crystal  system  theory  remark  result
otherwise H-covered GaN(0001), strained by −3.0% in its plane  reaction NH3(g) + CH3* → NH2* + CH4(g) (exchange with a surface group; the molecule's H atom bonds to the surface group's C atom, and the rest of the molecule stays on the surface) at a surface Ga atom, H on three top atoms in four, a neighbouring Ga bears H, 0.99 nm² cell  RPBE//r²SCAN+rVV10  not checked against measurements  ΔE‡ (from the adsorbed state) 1.48 eV; ΔE‡ measured from the infinitely separated reactants 0.37 eV; reverse reaction barrier relative to the adsorbed product state 0.36 eV
In-Ga-O in the amorphous phase (In:Ga at. ratio 3:1)  In atom (bonded to 5 O; 2.86 Å from the defect) at interstitial H (charge +1; as a hydroxyl; nearest metals In at 2.6 Å, Ga at 2.6 Å, Ga at 2.7 Å, In at 2.9 Å and In at 2.9 Å)  HSE06 on r²SCAN geometries  such values missed their lab check, which had only other elements; a learned potential made the glass  C_Q(¹¹⁵In) 155 MHz
reaction Ru(Me-amd)2(CO)2* → Ru(Me-amd)(CO)2* + Me-amd* on Ru(0001) precovered with 5.0 CH3 per nm²  1.59 nm² cell, Me-amd: N,N'-dimethylacetamidinate  RPBE//rev-vdW-DF2  DFT didn't follow the whole path; the reactant is unbound in this method, so this means little  transition-state energy relative to the adsorbed reactant 0.48 eV
homogeneous gas reaction in which SiH<sub>2</sub>I<sub>2</sub> and SiCl<sub>4</sub> swap ligands to yield SiHClI<sub>2</sub> and SiHCl<sub>3</sub>  -  PW6B95-D3(BJ)//ωB97X-D3(BJ)  not checked against measurements  298 K reaction enthalpy -2.3 kJ mol⁻¹
amorphous indium gallium zinc oxide with an atomic ratio of In:Ga:Zn = 1:2:1  Ga atom (neighbours O at 1.83, 1.92, 1.94 and 1.99 Å; H at 1.70 Å; nearest metal Ga at 2.97 Å; 1.7 Å from the defect) at an O vacancy holding two H (charge 0; as two H on metals; the missing O was bonded to 2 In, 1 Ga and 1 Zn; nearest metals Zn at 2.1 Å, In at 2.2 Å, Ga at 2.3 Å, In at 2.4 Å and In at 3.3 Å)  LAK on r²SCAN geometries  such values missed their lab check; a learned potential made the glass  nuclear quadrupole coupling constant C_Q of ⁷¹Ga -21.9 MHz; asymmetry parameter η of the electric field gradient tensor 0.69
Sn adatom on freestanding monolayer 1T-HfS<sub>2</sub>  -  r²SCAN+rVV10  depends on the cell's size; a carrier spreads over the cell; not checked against measurements  binding energy of the free neutral atom to the sheet (positive if bound) 2.01 eV
In-Ga-O in the amorphous phase (In:Ga at. ratio 1:1)  In atom (bonded to 6 O; 3.90 Å from the defect) at an O vacancy holding one H (charge +1; as H on metal; the missing O was bonded to 2 In and 1 Ga; nearest metals Ga at 1.7 Å, In at 2.2 Å, In at 2.3 Å, In at 3.6 Å and In at 3.7 Å)  DFT-r2SCAN  not checked against measurements; a learned potential made the glass; without the cell's charged background, about 0.2 eV higher per unit of positive charge; with the core hole its sign may differ  ΔE<sub>B</sub>(In 1s, initial state) with respect to the pristine-film In average 0.21 eV; change in the atom's initial-state In 1s binding energy on introducing the defect 0.08 eV
vacancy-compensated Ca-doped Pca2₁ HfO<sub>2</sub>, Ca on 6.25% of cation sites and vacancies on 3.12% of O sites  (111)-oriented film at +2% epitaxial strain, biaxial, one Hf<sub>30</sub>Ca<sub>2</sub>O<sub>62</sub> special quasirandom structure, uniform switching through the Pbcm phase, oxygen ions passing through the cation planes  r²SCAN+rVV10  not checked against measurements  switching barrier E<sub>b</sub> 160.4 meV per formula unit; end-point energy difference of the switching path (final minus initial) at fixed dopant arrangement -1.1 meV per formula unit; ferroelectric polarization P<sub>s</sub> along c, half of the total reversal 2P_s 67.9 μC/cm2; P<sub>s</sub> along the film normal 38.5 μC/cm2